{"formula": "ZrMnPt2", "sg": "I-4m2", "xc": "r2SCAN", "remark": "metallic, and in good metals electrons carry most of the heat", "B/G": 2.59, "longitudinal elastic wave velocity (v_l) [km/s]": 4.52, "transverse sound velocity [km/s]": 2.28, "v_m [km/s]": 2.56, "Debye temperature [K]": 300, "κ_min [W/m-K]": 0.78}
{"formula": "intermetallic VFe2Ru", "sg": "F-43m, no. 216", "xc": "r2SCAN", "remark": "metallic, and in good metals electrons carry most of the heat", "B/G": 2.00, "longitudinal elastic wave velocity (v_l) [km/s]": 6.15, "transverse sound velocity [km/s]": 3.37, "v_m [km/s]": 3.76, "Debye temperature [K]": 480, "κ_min [W/m-K]": 1.3}
{"formula": "La2Pd4Ga3Si", "sg": "P-4m2", "xc": "r2SCAN", "remark": "metallic, and in good metals electrons carry most of the heat", "B/G": 4.72, "longitudinal elastic wave velocity (v_l) [km/s]": 4.20, "transverse sound velocity [km/s]": 1.71, "v_m [km/s]": 1.93, "Debye temperature [K]": 215, "κ_min [W/m-K]": 0.59}
{"formula": "intermetallic YFePd6", "sg": "P4/mmm, no. 123", "xc": "r2SCAN", "remark": "metallic, and in good metals electrons carry most of the heat", "B/G": 2.80, "longitudinal elastic wave velocity (v_l) [km/s]": 4.74, "transverse sound velocity [km/s]": 2.33, "v_m [km/s]": 2.61, "Debye temperature [K]": 310, "κ_min [W/m-K]": 0.83}
{"formula": "Lu3Y5O12", "sg": "P1", "xc": "r2SCAN", "B/G": 2.24, "longitudinal elastic wave velocity (v_l) [km/s]": 6.10, "transverse sound velocity [km/s]": 3.23, "v_m [km/s]": 3.61, "Debye temperature [K]": 440, "κ_min [W/m-K]": 1.2}
{"formula": "tristrontium diarsenide", "sg": "Pnma, no. 62", "xc": "r2SCAN+rVV10", "B/G": 1.62, "longitudinal elastic wave velocity (v_l) [km/s]": 4.07, "transverse sound velocity [km/s]": 2.37, "v_m [km/s]": 2.63, "Debye temperature [K]": 247, "κ_min [W/m-K]": 0.49}
{"formula": "MgCa2SbO6", "sg": "P21/c, no. 14", "xc": "r2SCAN", "B/G": 2.29, "longitudinal elastic wave velocity (v_l) [km/s]": 6.87, "transverse sound velocity [km/s]": 3.61, "v_m [km/s]": 4.04, "Debye temperature [K]": 526, "κ_min [W/m-K]": 1.5}
{"formula": "ordered Sr0.5Ca0.5PdIn2", "sg": "Amm2, no. 38", "xc": "r2SCAN", "remark": "metallic, and in good metals electrons carry most of the heat", "B/G": 2.13, "longitudinal elastic wave velocity (v_l) [km/s]": 3.72, "transverse sound velocity [km/s]": 2.00, "v_m [km/s]": 2.23, "Debye temperature [K]": 232, "κ_min [W/m-K]": 0.52}
{"formula": "CuTi2(PO4)3", "sg": "R-3c", "xc": "r2SCAN", "B/G": 2.50, "longitudinal elastic wave velocity (v_l) [km/s]": 7.76, "transverse sound velocity [km/s]": 3.96, "v_m [km/s]": 4.44, "Debye temperature [K]": 573, "κ_min [W/m-K]": 1.6}
{"formula": "arsenic(II) sulfide", "sg": "P212121, no. 19", "xc": "r2SCAN+rVV10", "B/G": 1.79, "longitudinal elastic wave velocity (v_l) [km/s]": 2.24, "transverse sound velocity [km/s]": 1.27, "v_m [km/s]": 1.41, "Debye temperature [K]": 139, "κ_min [W/m-K]": 0.29}
{"formula": "Y4PSe2", "sg": "R-3m", "xc": "r2SCAN+rVV10", "remark": "metallic, and in good metals electrons carry most of the heat", "B/G": 1.61, "longitudinal elastic wave velocity (v_l) [km/s]": 5.16, "transverse sound velocity [km/s]": 3.01, "v_m [km/s]": 3.34, "Debye temperature [K]": 339, "κ_min [W/m-K]": 0.72}
{"formula": "Ca6SeS5", "sg": "C2/m, no. 12", "xc": "r2SCAN", "B/G": 1.43, "longitudinal elastic wave velocity (v_l) [km/s]": 6.40, "transverse sound velocity [km/s]": 3.86, "v_m [km/s]": 4.26, "Debye temperature [K]": 443, "κ_min [W/m-K]": 0.95}
{"formula": "intermetallic TmNiAl", "sg": "P-62m, no. 189", "xc": "r2SCAN", "remark": "metallic, and in good metals electrons carry most of the heat", "B/G": 2.82, "longitudinal elastic wave velocity (v_l) [km/s]": 4.38, "transverse sound velocity [km/s]": 2.15, "v_m [km/s]": 2.41, "Debye temperature [K]": 278, "κ_min [W/m-K]": 0.72}
{"formula": "C11H12ClO4P", "sg": "P-1, no. 2", "xc": "r2SCAN+rVV10", "B/G": 2.59, "longitudinal elastic wave velocity (v_l) [km/s]": 3.53, "transverse sound velocity [km/s]": 1.78, "v_m [km/s]": 2.00, "Debye temperature [K]": 279, "κ_min [W/m-K]": 0.87}
{"formula": "zirconium titanium oxide Zr3TiO", "sg": "Pm-3m, no. 221", "xc": "r2SCAN", "remark": "metallic, and in good metals electrons carry most of the heat", "B/G": 1.85, "longitudinal elastic wave velocity (v_l) [km/s]": 6.18, "transverse sound velocity [km/s]": 3.46, "v_m [km/s]": 3.85, "Debye temperature [K]": 438, "κ_min [W/m-K]": 1.1}
{"formula": "InGaS2", "sg": "I4/mcm", "xc": "r2SCAN", "B/G": 1.48, "longitudinal elastic wave velocity (v_l) [km/s]": 4.08, "transverse sound velocity [km/s]": 2.43, "v_m [km/s]": 2.69, "Debye temperature [K]": 282, "κ_min [W/m-K]": 0.62}